Calculated properties

ScInN2 (P3m1) / PET-OMAD-S (machine-learned potential) / C44 43.89 GPa
Hf2Nb3WN6 (P3m1) / PET-MAD-S 1.6 (machine-learned potential) / C44 161.4 GPa
Rb2Pb2Sn2O7 (P-3) / MACE-MPA-0 (machine-learned potential) / C44 8.40 GPa / highest zone-center phonon frequency of the computed cell 716.6 1/cm / Poisson's ratio (Hill) 0.317 / longitudinal wave velocity of the polycrystalline aggregate 2.998 km/s / transverse elastic wave velocity in the polycrystal 1.553 km/s / Debye temperature from elastic constants 182.3 K
Nb2W2Mo (I4/mmm) / SevenNet-0 (machine-learned potential) / C44 26.23 GPa / Poisson's ratio (Hill) 0.435
HfWN2 (P-6m2) / PET-OMat-S (machine-learned potential) / C44 171.6 GPa / Poisson's ratio (Hill) 0.243
MnSnGe (P4/nmm) / SevenNet-0 (machine-learned potential) (remark: not the ground state) / C44 8.58 GPa / Poisson's ratio (Hill) 0.377 / longitudinal wave velocity of the polycrystalline aggregate 3.468 km/s / transverse elastic wave velocity in the polycrystal 1.540 km/s / Debye temperature from elastic constants 198.7 K
Cd2HgSe2S (P3m1) / Stillinger-Weber (force field) / C44 25.77 GPa / highest zone-center phonon frequency of the computed cell 360.0 1/cm / ΔH_mix relative to Cd2HgS3 (P3m1) and Cd2HgSe3 (P3m1) 9.414 meV atom⁻¹ / Poisson's ratio (Hill) 0.278 / longitudinal wave velocity of the polycrystalline aggregate 3.847 km/s / transverse elastic wave velocity in the polycrystal 2.133 km/s
Co5Pd2 (R-3m) / PET-OMat-S (machine-learned potential) / C44 72.70 GPa / Poisson's ratio (Hill) 0.297
Ga4Al4N4AsP3 (R3m) / MACE-MPA-0 (machine-learned potential) / C44 36.86 GPa / highest zone-center phonon frequency of the computed cell 601.3 1/cm / ΔH_mix relative to GaAlNP (R3m) and GaAlNAs (R3m) 3.645 meV atom⁻¹
Ti2MnCo (P4/mmm) / DFT-PBE / C44 59.75 GPa / maximum local spin moment 0.376 Bohr magnetons
Co2CuAg (P-6m2) / MACE-MPA-0 (machine-learned potential) / C44 40.45 GPa / Poisson's ratio (Hill) 0.339
CdI2-type MgCl2 / r2SCAN+D3(BJ) / C44 6.41 GPa / Poisson's ratio (Hill) 0.255
NaLiTaNbO6 (R3) / MACE-MPA-0 (machine-learned potential) / C44 20.21 GPa / highest zone-center phonon frequency of the computed cell 769.6 1/cm / ΔH_mix relative to NaLiNb2O6 (R3) and NaLiTa2O6 (R3) -2.263 meV atom⁻¹ / Poisson's ratio (Hill) 0.291 / longitudinal wave velocity of the polycrystalline aggregate 4.812 km/s / transverse elastic wave velocity in the polycrystal 2.612 km/s
Mg2SnSiN4 (I-4) / PET-MAD-S 1.6+D3(BJ) (machine-learned potential) / C44 137.0 GPa
Sn5Si3Ge2 (R3m) / PET-OMat-S (machine-learned potential) / C44 23.76 GPa / highest zone-center phonon frequency of the computed cell 350.2 1/cm / ΔH_mix relative to SnGe (R3m) and SnSi (R3m) 7.367 meV atom⁻¹
Sc2GaAlN4 (I-4) / PET-OMat-S (machine-learned potential) / C44 94.74 GPa / Poisson's ratio (Hill) 0.323